With r2SCAN-D4//ωB97X-D3(BJ), we obtain for the gas-phase electron–POBr3 collision process yielding the POBr2⁺ fragment ion, a neutral Br atom and 2 free electrons (remark: not checked against measurements) a 0 K thermochemical limit for the reaction of 11.46 eV.
With r2SCAN+rVV10, we obtain for a rearranged form of bare β-Ga2O3(010), after adsorbing 0.7 HCl per nm² (1.37 nm² cell) (remark: a rebuilt layer, which a real surface needn't reach) a N_broken (back bonds, per cell) of 2.
With PBEsol ΔSCF on r2SCAN+rVV10 geometries, we obtain for an N atom (in C9H24HfN3; bonded to 2 C and Hf; one of 3 alike) of the adsorbed product of the step Si-H* + Hf(NEtMe)4 → Si-Hf(NEtMe)3* + HNEtMe on dimerized (100) surface of Si0.5Ge0.5 with (2×1) periodicity and one hydrogen atom adsorbed on each dimer atom (coverage 0.82 per nm²) (remark: its lab check passed, but had no case like this; one random arrangement of the alloy; the product may have lower forms) a N 1s binding energy (referenced to the vacuum level of the adsorbate-free surface, calibrated to one measured line) of 402.87 eV.
With HSE06 ΔSCF on r2SCAN+rVV10 geometries, we obtain for a C atom (bonded to 3 H and N; one of 6 alike) of intact adsorbed Al(NMe2)3 on adsorbate-free Si(100) with buckled Si-Si dimers in a p(2×2) arrangement (coverage 0.85 per nm²) (remark: its lab check passed, but had no case like this) a C 1s binding energy (referenced to the vacuum level of the adsorbate-free surface, calibrated to one measured line) of 290.86 eV.
With r2SCAN+rVV10, we obtain for 1-octanethiol adsorbed on bare tungsten(110) (1.48 nm² cell) a nearest-neighbour distance from the molecule's S to surface W of 2.42 angstrom and a Bader charge of the adsorbate of -0.31 e.
Calculations on gaseous SiF(NMe2)⁺ (doublet, cation of: (dimethylamido)fluorosilicon) with ωB97X-D3(BJ) yield a net atomic charge of silicon in the Hirshfeld scheme of 0.81 e, a net atomic charge of fluorine in the Hirshfeld scheme of -0.10 e, a Hirshfeld charge of the dimethylamido group of 0.29 e, a net Hirshfeld spin population at the Si site of 0.80, a net Hirshfeld spin population at the F site of 0.08 and a Hirshfeld spin population of the NMe2 group of 0.12.
With PBEsol ΔSCF on r2SCAN+rVV10 geometries, we obtain for a C atom (bonded to 3 F and C) of intact adsorbed CF3COOH on hydroxyl-covered (0001) face of alpha-Al2O3 bearing 15.3 bridged OH groups per square nanometre (coverage 0.73 per nm²) (remark: its lab check passed, but had no case like this; partly dissociated, with a bond stretched by over 18%) a C 1s binding energy (referenced to the vacuum level of the adsorbate-free surface, calibrated to one measured line) of 296.67 eV.
With PBE0-D3(BJ)//ωB97X-D3(BJ), we obtain for the gas-phase dissociative ionization e⁻ + SiMe2(NC4H8) → SiMe2 + NC4H8⁺ (rearranged) + 2 e⁻ (ligand: pyrrolidino) (remark: not checked against measurements) a 0 K thermochemical limit for the reaction of 8.23 eV.
With PBEsol ΔSCF on HSE06 geometries, we obtain for an O atom (bonded to 2 Si at 1.64 to 1.67 Å with an angle of 120°; 1.5 Å from the defect's centre; 0.2 Å into the Si from the interface) at a Si vacancy (charge -1; spin moment 1 μB; 1.0 Å into the Si from the interface) in a stack of SiO2 layer on the (110) surface of silicon (remark: atoms' shifts narrowly missed their lab check; one small model of the interface; includes this model's interface dipole) an initial-state component of the O 1s binding-energy shift, referenced to the average peak position inside the pristine a-SiO2 of -0.18 eV and an O 1s binding energy shift arising from final-state effects, relative to the average line inside the amorphous SiO2 in the absence of the defect of -1.16 eV.
Calculations on ZrAl [Cmcm] (0.2 at.% excess Al) with r2SCAN + transition-state theory with r2SCAN vibrations (remark: this method missed its lab check on diffusion in compounds; a lower path may exist) yield a diffusion activation energy Q in the b direction at 300 °C for net transport of entire formula units (not tracer diffusion) of 4.09 eV, a log10 of the mass-transport (not tracer) diffusion coefficient of whole formula units in cm²/s at 100 °C along the b axis of -58.5, a log10 of the mass-transport (not tracer) diffusion coefficient of whole formula units in cm²/s at 300 °C along the b axis of -39.2, a log10 of the mass-transport (not tracer) diffusion coefficient of whole formula units in cm²/s at 400 °C along the b axis of -33.8, a pre-exponential factor of the net-transport (non-tracer) diffusion coefficient of whole formula units along the b axis of 0.0006 cm²/s and an activation volume of the effective mass-transport diffusion coefficient of complete formula units, non-tracer, ∥ b of 0.82 atomic volumes.
With PBEsol, we obtain for interstitial F in diamond-cubic Ge [Fd-3m] (at the measured lattice, charge +1, C2 symmetry, local vibrational mode: the only one, an asymmetric Ge-F-Ge stretch) an ω_harm (64-site cell, 1 k-point) of 465 1/cm.
Calculations on an N atom (bonded to 3 Ga at 1.99 Å and 2 Al at 2.02 to 2.29 Å; 5.0 Å from the defect's centre; 4.0 Å into the Al0.25Ga0.75N from the interface at the N face (000-1) of GaN) at an N vacancy (charge +3; 0.9 Å into the GaN from the interface at the N face (000-1) of GaN) in a stack of pseudomorphic Al0.25Ga0.75N on GaN(0001) with PBEsol ΔSCF on HSE06 geometries (remark: atoms' shifts narrowly missed their lab check; one small model of the interface; the alloy is an ordered stand-in; includes this model's interface dipole) yield a ΔEB(N 1s) with respect to the mean EB inside the GaN without the defect of 1.09 eV, an initial-state N 1s CLS vs. the mean line of the defect-free GaN interior of 1.07 eV and a N 1s CLS, final-state term (zero at the mean line inside defect-free GaN) of 0.02 eV.
Calculations on the reaction Mo(NtBu)2(NMe2)2 → Mo(NtBu)2(NMe2)* + NMe2* (Mo(NtBu)2(NMe2)2 = bis(tert-butylimido)bis(dimethylamido)molybdenum) at a full inhibitor layer of acetic acid (bound by AcOH → C2H3O2* + ½ H2; 5.6 per nm²), less one molecule per cell, on clean TiN (100) facet (1.78 nm² cell, gas at 10 Pa) with transition-state theory on r2SCAN+rVV10 (remark: not checked against measurements; a structure isn't fully relaxed; from a constrained structure, not a true saddle; the product can fall back, so it assumes a further step that takes 1 s; with estimated vibrations) yield a common logarithm of the net per-site reaction rate in s⁻¹ at 150 °C, competition from other reactions ignored of -19.6, a common logarithm of the net per-site reaction rate in s⁻¹ at 250 °C, competition from other reactions ignored of -19.1 and a common logarithm of the net per-site reaction rate in s⁻¹ at 350 °C, competition from other reactions ignored of -19.1.
Calculations on the reaction Mo(cht)(CO)3 → Mo(cht)(CO)2* + CO (Mo(cht)(CO)3 = tricarbonyl(cycloheptatriene)molybdenum) at a full inhibitor layer of trimethoxy(propyl)silane (bound by Si(nPr)(OMe)3 + H* → SiC5H13O2* + CH4O; 2.8 per nm²), less one molecule per cell, on a-SiO2 with a surface OH coverage of 4.1 per nm² (1.45 nm² cell, gas at 10 Pa) with transition-state theory on rev-vdW-DF2//r2SCAN+rVV10 (remark: not checked against measurements; from a constrained structure, not a true saddle; one patch of a glass that a learned potential made; the slab has a lower form; with estimated vibrations) yield an Arrhenius activation energy at 250 °C, relative to the adsorbed state of 1.55 eV, a log k (base 10, k in s⁻¹) for the surface reaction from the adsorbed state at 250 °C of -2.1, a decadic logarithm of the reverse reaction rate constant, k in s⁻¹, at 250 °C of 10.3 and a log10 of the reaction probability per surface collision at 250 °C of -12.8.
With harmonic transition-state theory on RPBE//rev-vdW-DF2, we obtain for the reaction CF3* → CF2* + F* on Ir(211) a log10 of the forward rate constant in s⁻¹ at 200 °C of 11.9, a log10 of the forward rate constant in s⁻¹ at 300 °C of 12.0, a log10 of the forward rate constant in s⁻¹ at 400 °C of 12.1 and a base-10 logarithm of the per-site reverse rate constant in s⁻¹ at 300 °C and unit coverages of 5.7.
With ωB97X-D3(BJ), we obtain for gaseous Ta(NEt)Cl3 (name: trichloro(ethylimido)tantalum) a zero-point energy of 2.053 eV.
Calculations on the gas-phase dissociative ionization e⁻ + WOCl4(OMe2) → WOCl4⁺ + Me2O + 2 e⁻ with B2GP-PLYP-D3(BJ)//ωB97X-D3(BJ) (remark: not checked against measurements) yield a 0 K thermochemical limit for the reaction of 11.12 eV.
With DD-PBE0 on HSE06 geometries, we obtain for an O–Al defect pair (O_i–Al_Si) in beta-silicon nitride (charge +1, spin 1, about C1 symmetry, nucleus: Si with 4 N at 1.71 to 1.77 Å, 1.77 Å from the atom with the most spin) (remark: the isotropic part lacks core polarization) an A_iso(²⁹Si) of 11.5 MHz and an anisotropic part b of the silicon-29 hyperfine interaction (where A∥ = a + 2b) of -0.04 MHz.
With rev-vdW-DF2, we obtain for the reaction Zn(Me-amd)* → Zn* + Me-amd* on Rh(111) (Me-amd: N,N'-dimethylacetamidinate) (remark: this method missed its lab check) a transition-state energy relative to the adsorbed reactant of 0.01 eV.
With PBEsol on r2SCAN+rVV10 geometries, we obtain for Ge-alloyed CaTiO3 perovskite with 1 Ge on the Ti sublattice per 8 formula units (stress-free, space group P-1, pseudocubic axes a ≤ b ≤ c) (remark: not checked against measurements) an average Born effective charge of Ge along the a axis of 5.19 e, an average Born effective charge of Ge along the b axis of 5.13 e, a mean Z*cc(Ge) of 5.24 e, an average Born effective charge of O along the a axis of -3.02 e, an average Born effective charge of O along the b axis of -3.03 e and a mean Z*cc(O) of -3.02 e.
Calculations on a parallel bilayer of SnS2 on HfS2 midway between AbC AbC and AbC BcA stacking (sites lettered from the bottom, anions in capitals, strained to a common lattice) with rev-vdW-DF2 (remark: not checked against measurements; sensitive to the choice of valence shells) yield an interlayer sliding energy measured from the AbC AbC registry of 21.95 meV per unit cell and a vdW gap d_vdW (atomic plane to atomic plane) of 3.095 angstrom.
Calculations on an In atom (with a share of the trapped electrons; neighbours O at 2.13, 2.25, 2.43 and 2.45 Å; nearest metal Zn at 2.62 Å; 3.02 Å from the defect) at interstitial H (charge -1; as a hydroxyl; nearest metals Ga at 2.4 Å, Zn at 2.5 Å, Zn at 2.5 Å, Ga at 2.8 Å and In at 3.0 Å) in amorphous 1:4:1 indium-gallium-zinc oxide with HSE06 ΔSCF on r2SCAN geometries (remark: not checked against measurements; a learned potential made the glass; it may ionize in a larger cell; metals trap two of the electrons, and in HSE06 such forms are almost never as stable as charge +1; without the cell's charged background, about 0.2 eV higher per unit of positive charge) yield an In 3d binding energy relative to the average for indium in the defect-free film of -0.99 eV.
With LAK on r2SCAN geometries, we obtain for an O atom (neighbours Zn at 2.08 Å (which has 4 O), In at 2.17 Å (4 O), In at 2.22 Å (5 O), In at 2.35 Å (5 O); 2.0 Å from the defect) at an O vacancy (charge +1; the missing O was bonded to 4 In; nearest metals In at 1.9 Å, In at 2.1 Å, In at 2.1 Å, In at 2.5 Å and Zn at 3.2 Å) in amorphous 5:1:3 indium-gallium-zinc oxide (remark: not checked against measurements; a learned potential made the glass; the structure isn't a minimum in HSE06; it may ionize in a larger cell; this form is never the stable one in HSE06) an A_iso(¹⁷O) of -78.0 MHz, a principal ¹⁷O hyperfine coupling constant of smallest magnitude of -68.0 MHz, an intermediate-magnitude ¹⁷O A-tensor principal component of -68.0 MHz and a ¹⁷O hyperfine tensor eigenvalue of greatest magnitude of -98.0 MHz.
Calculations on the gas-phase dissociative ionization e⁻ + SiH2(NCO) → SiH2 + NCO⁺ + 2 e⁻ with CCSD(T)//ωB97X-D3(BJ) (remark: not checked against measurements) yield a 0 K thermochemical limit for the reaction of 15.64 eV.
With BEEF-vdW on rescaled rev-vdW-DF2 geometries, we obtain for P substituting for one Si atom at a depth of 2.8 Å in Si/Ti-terminated C54-TiSi2(131) (axes a < b < c) (remark: the same calculation in rev-vdW-DF2 missed its lab check on pure metals) a formation energy of substitutional P at the Si site relative to PH3(g) − 3/2 H2(g) and Si(s) of -0.55 eV and a segregation energy E_seg with respect to the same type of site at a depth of 4.6 Å (negative if this site is favoured) of 0.01 eV.
Calculations on the O-site F dopant in amorphous InGaZnO (In/Ga/Zn = 1/1/4) (at an O site originally bonded to Zn at 1.91 Å, Zn at 1.95 Å, Zn at 1.96 Å, In at 2.18 Å) with HSE06 (remark: a learned potential made the glass; not checked against measurements; one site in one model) yield an energy change on filling the oxygen vacancy from ½F2 (charge 0 before and +1 after, Fermi level at the conduction band edge, negative if favourable) of -4.46 eV and an energy change on filling the oxygen vacancy from ½F2 (charge +2 before and +1 after, Fermi level at the conduction band edge, negative if favourable) of -4.75 eV.
Calculations on the gas-phase dissociation Ru(allyl)Cl(CO)3⁻ (rearranged) → RuCl(CO)3⁻ + allyl with ωB97M-V//ωB97X-D3(BJ) (remark: not checked against measurements) yield an energy of dissociation at 0 K of 1.05 eV.
Calculations on the electron-attachment-induced cleavage of vapor-phase ZrCl3I into neutral ZrCl3 and the atomic iodine anion with PBE0-D3(BJ)//ωB97X-D3(BJ) (remark: not checked against measurements) yield a 0 K thermochemical limit for the reaction of 0.44 eV.
With PBE0-D3(BJ)//ωB97X-D3(BJ), we obtain for the gas-phase dissociative ionization e⁻ + GaBr3(py) → GaBr2(py) + Br⁺ + 2 e⁻ (py: pyridine) (remark: not checked against measurements) a 0 K thermochemical limit for the reaction of 15.55 eV.
Calculations on Pnma Rh2Si(010) with a flat, clean surface (80 Å² surface cell) with r²SCAN (remark: not checked against measurements) yield a fraction of reflected electrons with conserved in-plane wavevector of 1 and an interband reflection probability of electrons of 0.33.
With HSE06 on r2SCAN+rVV10 geometries, we obtain for layered hexagonal (held flat) Al0.67Sc0.33N with B on 16.7% of the cation sites (clamped to the wurtzite phase's (0001) plane at -1% biaxial strain, one quasi-random Al24Sc16B8N48 cell) (remark: not checked against measurements) an energy difference from the wurtzite film, E − E_film(wurtzite) of 235.9 meV per formula unit.
Calculations on gaseous CH3CO (name: acetyl radical) with binary-encounter-Bethe (BEB) theory on Hartree-Fock orbitals with an ωB97M-V threshold (remark: not checked against measurements) yield a total ionization cross section at an incident electron energy of 10 eV of 0.115 Å², a total ionization cross section at an incident electron energy of 12 eV of 0.259 Å², a total ionization cross section at an incident electron energy of 15 eV of 0.493 Å², a total ionization cross section at an incident electron energy of 20 eV of 1.42 Å², a total ionization cross section at an incident electron energy of 30 eV of 3.27 Å² and a total ionization cross section at an incident electron energy of 50 eV of 5.04 Å².